DFT (PBEsol) run on D023 zirconium trialuminide (100) surface, 4.0 Å slab finished: work function = 4.0 eV; vs experiment: ZrAl3 (phase not stated): work function 3.31 eV (1400 K, approximate)
SevenNet-0 (machine-learned potential) run on hafnium titanate (110) surface (space group Pmc2_1), 7.1 Å slab (remark: doubtful) finished: surface energy = 0.4 J/m2
SevenNet-l3i5 (machine-learned potential) run on TiNiSi4 (space group R-3m) finished: lowest optical phonon at the zone centre (negative if imaginary) = 137.9 cm⁻¹
rev-vdW-DF2 run on Ni2SbPS6 (space group P31m) finished: net magnetic moment = 0.2 μB/atom
PW91 run on NbWS2Se2 (space group P3m1) finished: density of states within about 0.4 eV of the Fermi level = 0.388 states/eV per atom
DFT (PBE) run on HfTiCSi (100) surface (space group Pmn2_1), 4.6 Å slab finished: work function = 3.4 eV
DFT (PBE) run on RhAl3 (space group Pm-3m), Ga substituting for Al, 1 in 24 finished: density of states within about 0.4 eV of the Fermi level = 0.316 states/eV per atom
PET-OMat-S (machine-learned potential) run on tin triphosphide (10-11) surface (space group R-3m), 10.9 Å slab finished: surface energy = 0.3 J/m2